LAK predicts that TaNbO₄ (tantalum niobium oxide) in Cmmm, #65 (at a pressure of 10 GPa) has an electronic DOS in a window of about ±0.2 eV centered on the Fermi energy of 0.430 states/eV per atom. GGA-PBE gives PtSSe in C2/m, #12 (remark: doubtful) an electronic DOS in a window of about ±0.2 eV centered on the Fermi energy of 0.144 states/eV per atom. GGA-PBEsol predicts that intermetallic LuGa₃ in Pm3̄m, #221 has an electronic DOS in a window of about ±0.2 eV centered on the Fermi energy of 0.379 states/eV per atom, a mean Fermi speed of 7.912 10⁵ m/s, a polycrystalline shear modulus in the Voigt-Reuss-Hill approximation of 45.67 GPa, an isotropic Young's modulus in the Voigt–Reuss–Hill (VRH) scheme of 115.0 GPa, a stiffness matrix element C11 of 138.8 GPa and a stiffness matrix element C12 of 49.73 GPa. optB86b-vdW predicts that intermetallic ScAgSn in P6̄2m, #189 has an electronic DOS in a window of about ±0.2 eV centered on the Fermi energy of 0.220 states/eV per atom. GGA-PBE gives RbB₂C₆ in Amm2, #38 an electronic DOS in a window of about ±0.2 eV centered on the Fermi energy of 0.231 states/eV per atom. GGA-PBE gives L11 NiCu in R-3m (remark: doubtful) an electronic DOS in a window of about ±0.2 eV centered on the Fermi energy of 0.834 states/eV per atom and a spin polarization ratio near the Fermi energy of -22.24 %. LAK gives Hf2CS2 in I4/mmm an electronic DOS in a window of about ±0.2 eV centered on the Fermi energy of 0.058 states/eV per atom. AM05 predicts that intermetallic InBi in Immm, #71 has an electronic DOS in a window of about ±0.2 eV centered on the Fermi energy of 0.442 states/eV per atom and a mean Fermi speed of 11.54 10⁵ m/s. DFT-LDA predicts that intermetallic W₃Ta₅ in P2/m, #10 (in the W₃Mo₅ lattice) has an electronic DOS in a window of about ±0.2 eV centered on the Fermi energy of 0.694 states/eV per atom. optB86b-vdW gives Pd an electronic DOS in a window of about ±0.2 eV centered on the Fermi energy of 2.157 states/eV per atom, a mean Fermi speed of 2.884 10⁵ m/s, a polycrystalline shear modulus in the Voigt-Reuss-Hill approximation of 48.37 GPa, an isotropic Young's modulus in the Voigt–Reuss–Hill (VRH) scheme of 133.7 GPa, a stiffness matrix element C11 of 224.4 GPa and a stiffness matrix element C12 of 171.3 GPa. In the lab, it shows a shear modulus of 44.1 GPa (polycrystal, 293 K), a Young's modulus of 117 GPa (cold worked), a C11 of 222.13 GPa (single crystal, 293 K, ultrasonic) and a C12 of 176 GPa (cubic, single crystal). GGA-PBE gives B2 AlCo in Pm3̄m, #221 an electronic DOS in a window of about ±0.2 eV centered on the Fermi energy of 0.432 states/eV per atom, a polycrystalline shear modulus in the Voigt-Reuss-Hill approximation of 109.4 GPa, an isotropic Young's modulus in the Voigt–Reuss–Hill (VRH) scheme of 272.7 GPa, a stiffness matrix element C11 of 278.0 GPa, a stiffness matrix element C12 of 129.2 GPa and a stiffness matrix element C44 of 141.7 GPa. Experiment gives it a Young's modulus of 300 GPa. GGA-PBEsol predicts that Nb₃TaAs₂P₂ in Cm, #8 has an electronic DOS in a window of about ±0.2 eV centered on the Fermi energy of 0.168 states/eV per atom. GGA-PBE predicts that TaTiCN in R3m has an electronic DOS in a window of about ±0.2 eV centered on the Fermi energy of 0.327 states/eV per atom and a mean Fermi speed of 6.776 10⁵ m/s. GGA-PBEsol gives a sheet of CdSiSeTe2 (+1% uniaxial strain in its plane, at right angles to a shortest lattice vector) (remark: doubtful) an electronic DOS in a window of about ±0.2 eV centered on the Fermi energy of 0.358 states/eV per atom. WC gives SnSi₄C₂Ge₃ in Cm, #8 (uniaxial ε_[001] = +2%, ε_⊥ = 0) an electronic DOS in a window of about ±0.2 eV centered on the Fermi energy of 0.128 states/eV per atom. GGA-PBEsol gives HfTa₂ZrSi₄ (hafnium tantalum zirconium silicide) in Pmm2, #25 (+2% equibiaxial strain in (001)) an electronic DOS in a window of about ±0.2 eV centered on the Fermi energy of 0.431 states/eV per atom.